1. amorphous mixed oxide of indium, gallium and zinc in the atomic proportions 2:3:1, O atom (bonded to 3 In; 3.65 Å from the defect) at an O vacancy with one H 2.9 Å away (charge -1; as H on metal; the missing O was bonded to 1 In and 2 Ga; the metals nearest to the vacant site are Ga at 1.4 Å, Ga at 1.6 Å, In at 2.2 Å, Ga at 2.8 Å and Ga at 3.5 Å): HSE06 on r²SCAN geometries (remark: such values missed their lab check; a learned potential made the glass; metals trap two of the electrons, and in HSE06 such forms are almost never as stable as charge +1) oxygen-17 quadrupolar coupling C_Q 5.91 MHz
2. amorphous mixed oxide of indium, gallium and zinc in the atomic proportions 1:2:1, O atom (bonded to 2 Ga and 1 Zn at 1.84 to 1.88 Å), undefected host, quenched structure no. 8: r²SCAN with semicore states (remark: such values missed their lab check; a learned potential made the glass) oxygen-17 quadrupolar coupling C_Q 6.00 MHz
3. vapor-phase exchange reaction [Al(N(CH3)2)3] + Si2H6 → [AlH(N(CH3)2)2] + CH3N(CH3)SiH2SiH3: r²SCAN-D4//ωB97X-D3(BJ) (remark: not checked against measurements) ΔrH(298 K) 39.1 kJ mol⁻¹
4. amorphous mixed oxide of indium, gallium and zinc in the atomic proportions 2:1:1, Ga atom (bonded to 4 O; to 5 O without the defect; 2.21 Å from the defect) at an O vacancy (charge +2; the missing O was bonded to 1 In and 2 Ga; nearest metals Ga at 1.7 Å, Ga at 2.2 Å, In at 2.3 Å, Zn at 3.1 Å and In at 3.3 Å): LAK on r²SCAN geometries (remark: such values missed their lab check; a learned potential made the glass; includes a lasting rearrangement of the glass; the sign means little, as η is near 1) quadrupole interaction constant C_Q of the ⁷¹Ga nucleus -13.7 MHz
5. Zn_Al near the a-Al2O3/a-In3GaZn2O8 interface, 5-coordinated site (all O) in amorphous In3GaZn2O8, 0.3 Å away from interface 1: HISS (remark: one site in one model; involves a charge at which the stack's own anions bond to each other; not converged with the cell's size; the same calculation in HSE06 missed its lab check) effective Hubbard correlation energy U of the defect at charge 0 0.08 eV
6. amorphous mixed oxide of indium, gallium and zinc in the atomic proportions 2:1:3, O atom (bonded to 4 In; 3.83 Å from the defect) at an O vacancy holding two H (charge +2; as one H on metal and a hydroxyl; the missing O was bonded to 3 In and 1 Zn; nearest metals In at 2.0 Å, Zn at 2.3 Å, In at 2.4 Å, In at 2.8 Å and Zn at 2.8 Å): r²SCAN (remark: not checked against measurements; a learned potential made the glass; without the cell's charged background, about 0.2 eV higher per unit of positive charge; with the core hole its sign may differ) initial-state O 1s core-level shift (CLS) from the mean O binding energy in the defect-free film 0.02 eV, initial-state contribution to the O 1s binding energy shift, referenced to the same atom with no defect present -0.04 eV
7. a-In-Zn-O (cation ratio In:Zn = 1:3), O atom (bonded to 4 Zn at 1.88 to 2.00 Å), undefected host, quenched structure no. 6: LAK on r²SCAN geometries (remark: such values missed their lab check; a learned potential made the glass) oxygen-17 quadrupolar coupling C_Q 1.58 MHz
8. clean anatase TiO2(001), etch step *TiBr3 + HBr(g) → *TiBr3-Br + H (on 1 O), where Br is shared with Ti (HBr splitting its H-Br bond; once the site has reacted with 3 HBr), 1.28 nm² supercell: HSE06-D3(BJ)//r²SCAN+rVV10 (remark: not checked against measurements; a higher saddle may lie on the way; the product isn't quite the equation's; the saddle covers only a later part of the step; the saddle covers only part of the step; the surface is metastable, as it has a lower form) activation energy of the reverse reaction, measured from an intermediate 1.19 eV
9. single Sb atom adsorbed at the B step edge (triangular microfacet) of Ru(0001): r²SCAN+rVV10 (remark: this method missed its lab check on barriers; the program warned about an electronic state; the slab's magnetism may be an artefact) Ea for hopping along the step foot 0.513 eV, step-descent barrier by exchange, from the upper step edge 0.835 eV, ESB for descent by exchange (descent transition state relative to terrace transition state) 0.684 eV
10. wurtzite GaN, gallium-site aluminum neighboring gallium-site silicon, charge +1, atom: Al with 4 N at 1.88 to 1.95 Å, part of the defect: PBEsol ΔSCF on r²SCAN geometries (remark: such values missed their lab check, which had only other elements) Al 2p binding energy minus that of aluminum substituting for gallium in charge state 0 0.55 eV
11. MgZnO2:Zr (Pmc2₁, No. 26) with Zr substituting for 3.12% of the Mg (6.6×10²⁰ cm⁻³), neutral dopants arranged periodically in an ordered alloy, fixed undoped r2SCAN cell, without spin-orbit interaction: TASK on r²SCAN geometries (remark: not checked against measurements) mean position of the second-lowest Zr d resonance in the conduction band with respect to the valence band top 6.33 eV, E − EV at the bottom of the second-lowest Zr d conduction-band level 6.04 eV, second-lowest Zr d CB-level top, E − E_VBM 7.07 eV, percent occupancy of the second-lowest Zr d resonant level in the conduction band 0.0 %, share on Zr of the second-lowest Zr d level in the conduction band 43 %
12. aqueous equilibrium [MoO(OH)3(H2O)] + HSO4⁻ + H⁺ ⇌ [MoO(SO4)(OH)(H2O)3], ligand, in any protonation state: sulfate: LC-ωPBE-D3(BJ)/SMD//B3LYP-D4 with no outer waters and a literature proton hydration energy (remark: not checked against measurements, and ωB97M-V/SMD's mean absolute error on binding constants is 9.3 log units) log K at 25 °C 2.0
13. Si-O bond breaking by HF in the water-solvated Si(CH3)F2-OSiH3 cluster model of a low-permittivity organosilicate, 3 additional explicit water molecules, 1 M etchant, associative mechanism: ωB97M-V/C-PCM//B3LYP-D4 (remark: this method missed its lab check) free energy of the pre-reaction complex with respect to the isolated reactants at 25 °C 38.4 kJ mol⁻¹, first transition-state Gibbs energy referenced to infinitely separated reactants (silicon–fluorine bond formation and 2 hydrogen transfers, 25 °C) 60.1 kJ mol⁻¹, relative Gibbs energy of intermediate 1 (adduct, 25 °C, separated reactants = 0) 55.4 kJ mol⁻¹, Gibbs free energy of the second transition state (H transfer) relative to the separated reactants at 25 °C 62.0 kJ mol⁻¹, ΔG(IM2) relative to isolated reactants (adduct, T = 25 °C) 51.9 kJ mol⁻¹, Gibbs energy ΔG of the Si–O bond-breaking transition state TS3 at 25 °C referenced to infinitely separated reactants 50.9 kJ mol⁻¹
14. HfSi(210) surface reaction SiBr3Cl* → SiBr2Cl* + Br* (Si-terminated slab, cell edges b < c < a): harmonic transition-state theory on RPBE//rev-vdW-DF2 (remark: the reactant is unbound in this method, so this means little) lg(k_fwd/s⁻¹) at 200 °C 10.3, lg(k_fwd/s⁻¹) at 300 °C 10.7, lg(k_fwd/s⁻¹) at 400 °C 11.0
15. H-covered AlN(0001), reaction Ga(C2H5)3(g) + H* → Ga(C2H5)2* + C2H6(g) (exchange with a surface group; the molecule's C atom bonds to the surface group's H atom, and the rest of the molecule stays on the surface) at a surface Al atom, H on three top atoms in four, 1.00 nm² cell: RPBE//r²SCAN+rVV10 (remark: not checked against measurements; a higher saddle may lie on the way; a lower path may exist; other bonds change too; the saddle covers only a later part of the step; the saddle covers only part of the step) reverse activation barrier measured from the adsorbed final state 2.27 eV
16. reaction intermediate of YCl3 + SiH2Cl2 → YHCl2 + SiHCl3 (ligand exchange, gas phase), singlet spin state, old bonds retained alongside the new: r²SCAN-D4//ωB97X-D3(BJ) (remark: not checked against measurements) enthalpy relative to the separated reactants at 298 K 35.2 kJ mol⁻¹
17. Si-substituted GaAlAs2 (P-4m2, 12.5% of the Al sublattice, dopant concentration 1.4×10²¹ cm⁻³), neutral dopants arranged periodically in an ordered alloy, fixed undoped r2SCAN cell, without spin-orbit interaction: HSE06 on r²SCAN geometries (remark: this method missed its lab check) electron optical mass parallel to c for the rigid-band host at equal carrier concentration 0.390 m_0, free-carrier optical mass for light polarized perpendicular to c (rigid-band host, equal electron concentration) 0.341 m_0
18. amorphous HfO2 with 6.7 OH per nm², S atom (bonded to O and 2 Cl) of intact adsorbed SOCl2, coverage 0.84 per nm²: r²SCAN ΔSCF on r²SCAN+rVV10 geometries (remark: its lab check passed, but had no case like this; one small patch, and a learned potential made the glass; at best metastable, as a reacted form is lower; less sure, as electrons probably drifted into a level that the hole pulls down) S 2p3/2 binding energy (referenced to the vacuum level of the adsorbate-free surface, calibrated to one measured line) 172.37 eV
19. single Hf atom adsorbed on clean TiN(111) with Ti as the outermost layer: rev-vdW-DF2 (remark: the program warned about an electronic state) shortest distance to an Ti atom at the transition state of the lowest-barrier hop 2.57 angstrom, elevation above the unadsorbed surface's outermost atom at the activated state of the easiest hop 2.13 angstrom, Bader charge at the saddle point of the lowest-barrier hop -0.23 e, absolute value of the Hirshfeld-projected spin moment on the adatom, easiest-hop TS 0.80 Bohr magnetons
20. Ga_As point defect near the interface of a coherent Al0.25Ga0.75As epilayer on GaAs(001), 0.9 Å into the GaAs from interface 1, site bonded to 4 Ga: HISS (remark: one site in one model; not converged with the cell's size; the same calculation in HSE06 missed its lab check) effective Hubbard correlation energy U of the defect at charge +1 0.39 eV, effective Hubbard correlation energy U of the defect at charge 0 0.27 eV, effective Hubbard correlation energy U of the defect at charge -1 0.44 eV
21. Al/Ir-terminated IrAl(110) with P at the transition state for inward diffusion, 2.0 P/nm², most stable surface site ↔ most stable subsurface site at 2.15–4.3 Å depth: rev-vdW-DF2 (remark: a whole plane shifted sideways, so it may depend on the slab's size; rough, as the saddle is mainly a motion of other atoms; the saddle leads to a state with a displaced host atom) vibrational wavenumber of P in the frozen host (lower of two modes normal to the path) 288 cm^-1, P local vibrational mode (LVM) frequency, higher of two normal to the migration path, host frozen 456 cm^-1
22. zinc-blende GaP [F-43m], vacancy of P next to interstitial H, charge 0, atom: P with 4 Ga at 2.37 to 2.41 Å, 3.7 Å from the defect: r²SCAN (remark: the vacancy's electrons may be shared out unevenly) net Bader charge on P in the ground state -0.80 e, Bader charge difference Δq of P (defective minus pristine crystal) 0.00 e
23. Sb2Te3 [R-3m], tetradymite structure, tensile loading in the [0001] direction, all other stress components relaxed to zero: optB88-vdW true stress σ at a tensile strain of 10.8% 1.28 GPa, true stress σ at a tensile strain of 12.5% 1.24 GPa, true stress σ at a tensile strain of 15% 1.20 GPa
24. interstitial O near the interface of amorphous HfO2 on amorphous Al2O3, 0.1 Å into the amorphous Al2O3 from interface 2, bonded to 1 Al + 2 Hf + 1 O at charge 0, bonded to 1 Al + 2 Hf at charge -2: TASK (remark: one site in one model; shallow levels aren't counted) thermodynamically stable charge state with EF at the valence band maximum of amorphous HfO2 0.00 e, stable charge state with the Fermi level at the conduction band minimum of a-HfO2 -2 e
25. otherwise H-terminated Si0.25Ge0.75(001)-(2×1), band of the wag of BH2 bonded to two Si (one mode per cell) at the reacting site after the step B2H6(g) → BH3* + BH3(g) (at the two atoms of one dimer (bare Si and bare Si)), 2.5 nm² surface cell: r²SCAN+rVV10 (remark: not checked against measurements; the product may have lower forms) IIR per cell (E ⊥ surface) 2.6 km/mol
26. aqueous TaO(OH)2-OTaO(OH)2 + HF reaction (Ta–O cleavage, Ta2O5 cluster model), 1 M etchant, 2 extra explicit solvent waters, competing path to the lowest found, bond from metal to incoming group forms first: r²SCAN-D4/SMD//B3LYP-D4 (remark: this method missed its lab check; the metal has fewer neighbors than in many solids, so may react far more easily than its film; the metal may hold too few waters; ωB97M-V's barriers on metals are below measured ones; forms with a further bridge, which can be much lower, were left out) Δ‡G at 25 °C (greatest increase from the reactants or any preceding local minimum) 63.0 kJ mol⁻¹
27. vapor-phase conversion of SiH2ClCH3 and BH3 into SiH3Cl and BH2CH3 by exchange of ligands: transition-state theory with Eckart tunneling on ωB97M-V//ωB97X-D3(BJ) (remark: not checked against measurements) log₁₀ of the rate coefficient in cm³ molecule⁻¹ s⁻¹ at 100 °C in the high-pressure limit -22.2, log₁₀ of the rate coefficient in cm³ molecule⁻¹ s⁻¹ at 200 °C in the high-pressure limit -20.5, log₁₀ of the rate coefficient in cm³ molecule⁻¹ s⁻¹ at 300 °C in the high-pressure limit -19.3, log₁₀ of the rate coefficient in cm³ molecule⁻¹ s⁻¹ at 400 °C in the high-pressure limit -18.5
28. zinc-blende InSb, indium-site cadmium: DD-RSH-CAM (remark: this method missed its lab check) upper limit of the stable charge-state range 0.00 e, minimum stable charge q_min -1 e
29. HCOOH* → CHOH* + O* on Rh(111) already carrying 3.0 × 10¹⁴ PF3/cm², supercell area of 1.01 nm²: rev-vdW-DF2 (remark: this method missed its lab check on clean surfaces' barriers; the barrier may be too high, as the path starts above the reactants' lowest state; the clean surface's value is doubtful) ETS(covered) − ETS(clean), both relative to the gas phase -0.07 eV
30. hafnon (HfSiO4), hafnium-site lanthanum neighboring an interstitial hydrogen atom, charge +1, spin 1/2, about C1 symmetry, nucleus: Si with 4 O at 1.61 to 1.66 Å, 2.83 Å from the atom with the most spin: HSE (remark: the defect's images may have set the spin's place) local spin population from Voronoi analysis -0.004 electrons, s contribution to the site's PAW-sphere spin magnetisation -0.002 electrons, net p-electron spin within the atom's projector augmented-wave sphere -0.003 electrons
31. amorphous mixed oxide of indium, gallium and zinc in the atomic proportions 5:1:3, O atom (bonded to 1 In, 1 Ga and 1 Zn; 2.69 Å from the defect) at an O vacancy (charge +2; the missing O was bonded to 1 In, 1 Ga and 1 Zn; nearest metals Ga at 1.8 Å, Zn at 2.1 Å, In at 2.4 Å, Zn at 3.3 Å and In at 3.4 Å): r²SCAN (remark: such values missed their lab check; a learned potential made the glass; the sign means little, as η is near 1) oxygen-17 quadrupolar coupling C_Q -2.74 MHz, quadrupole asymmetry parameter η 0.90
32. a free-standing (001) film of 2 cation layers cut from polar orthorhombic (Pca21) ZrO2, polar axis c, 1×2 cell, with 1 × (O²⁻ added on the positive face and O²⁻ taken off on the negative face) per 53 Å² cell, faces named by its polarization as cut: LDA on r²SCAN+rVV10 geometries (remark: not checked against measurements; the film left that phase as it relaxed, and what it became depends on the search; rough, as the bare film leaves this phase) energy change ΔE on adding charges to the faces of the bare film, per pair (negative if exothermic) -1.570 eV